Calculated properties

formula & system & functional & remark & bond dissociation energy at 0 K [eV] \\
\hline
gas-phase bond fission of TiCl(NH3) yielding Ti(NH3) + Cl & - & B2GP-PLYP-D3(BJ)//ωB97X-D3(BJ) & not checked against measurements; a ground state's spin is unsure & 4.76 \\
gas-phase bond fission of AlCl2(AsH3) yielding AlCl(AsH3) + Cl & - & PBE0-D3(BJ)//ωB97X-D3(BJ) & not checked against measurements & 3.46 \\
gas-phase bond fission of RhF(NH2) yielding Rh(NH2) + F & - & PBE0-D3(BJ)//ωB97X-D3(BJ) & not checked against measurements; a ground state's spin is unsure & 4.21 \\
gas-phase dissociation ZrCpMe → ZrCp + CH3 & - & CCSD(T)//ωB97X-D3(BJ) & not checked against measurements; a ground state's spin is unsure & 3.15 \\
the gas-phase dissociation WCl(NH2) → WCl + NH2 & - & r2SCAN-D4//ωB97X-D3(BJ) & not checked against measurements; a ground state's spin is unsure & 4.08 \\
the gas-phase dissociation Rh(C2H4) → Rh + C2H4 & - & CCSD(T)//ωB97X-D3(BJ) & not checked against measurements; a ground state's spin is unsure; an atom's spin-orbit lowering may be too small & 1.79 \\
gas-phase dissociation TiMeCl2 → TiMeCl + Cl & - & CCSD(T)//ωB97X-D3(BJ) & not checked against measurements & 4.90 \\
the gas-phase dissociation Hf(NH2)(NMe2)2 → Hf(NMe2)2 + NH2 & - & B2GP-PLYP-D3(BJ)//ωB97X-D3(BJ) & not checked against measurements & 4.26 \\
gas-phase dissociation ZrCl(OMe) → ZrCl + OCH3 & - & CCSD(T)//ωB97X-D3(BJ) & not checked against measurements; a ground state's spin is unsure & 5.45 \\
the gas-phase dissociation AlH3(NEtMe2) → AlH3 + NEtMe2 & - & r2SCAN-D4//ωB97X-D3(BJ) & not checked against measurements & 1.37 \\
gas-phase dissociation Hdmap → dmap + H & parent molecule: 1-dimethylamino-2-propanol, dmap: 1-dimethylamino-2-propoxyl radical & r2SCAN-D4//ωB97X-D3(BJ) & not checked against measurements & 4.04 \\
the gas-phase dissociation tBuBr → CH3CBr(CH2)CH3 + H & parent molecule: tert-butyl bromide & PBE0-D3(BJ)//ωB97X-D3(BJ) & not checked against measurements & 4.06 \\
gas-phase dissociation InMePh → InPh + CH3 & - & CCSD(T)//ωB97X-D3(BJ) & not checked against measurements & 1.02 \\
homolytic cleavage of the Ba–Br bond in gaseous BaBr & - & ωB97M-V//ωB97X-D3(BJ) & not checked against measurements & 3.86 \\
gas-phase bond fission of MoOBr yielding MoBr + O & - & B2GP-PLYP-D3(BJ)//ωB97X-D3(BJ) & not checked against measurements & 6.34 \\
gas-phase dissociation Ta(NEt)Cl3 → Ta(NEt)Cl2 + Cl & - & r2SCAN-D4//ωB97X-D3(BJ) & not checked against measurements & 4.95 \\
gas-phase dissociation ReO2Me → ReO2 + CH3 & - & PBE0-D3(BJ)//ωB97X-D3(BJ) & not checked against measurements & 3.33 \\
gas-phase dissociation SbH2(SiMe3) → SbH2 + SiMe3 & - & r2SCAN-D4//ωB97X-D3(BJ) & not checked against measurements & 2.45 \\
gas-phase dissociation Zr(MeCp)(OMe) → Zr(MeCp) + OCH3 & - & PBE0-D3(BJ)//ωB97X-D3(BJ) & not checked against measurements; a ground state's spin is unsure & 4.94 \\
the gas-phase dissociation GeH2Cl2 → GeH2Cl + Cl & - & r2SCAN-D4//ωB97X-D3(BJ) & not checked against measurements & 4.02 \\
gas-phase dissociation Mo(EtCp)(CO)2(NO) → Mo(EtCp)(CO)2 + NO & - & r2SCAN-D4//ωB97X-D3(BJ) & not checked against measurements & 3.78 \\
the gas-phase dissociation CuCp(thf) → Cu(thf) + Cp & thf: tetrahydrofuran & ωB97M-V//ωB97X-D3(BJ) & not checked against measurements & 3.13 \\
gas-phase dissociation SiH3(NEtMe) → SiH2(NEtMe) + H & - & B2GP-PLYP-D3(BJ)//ωB97X-D3(BJ) & not checked against measurements & 3.69 \\
homolytic cleavage of the Mn–S bond in gaseous MnS & - & B2GP-PLYP-D3(BJ)//ωB97X-D3(BJ) & not checked against measurements & 2.66 \\